First-principles data

At the DFT (PBEsol) level, WHf4 (I4/m, tetragonal) shows an atomic volume of 20.2 A^3/atom.
According to DFT (r2SCAN), ZnBaOPo (P63mc, hexagonal) has an atomic volume of 27.2 A^3/atom.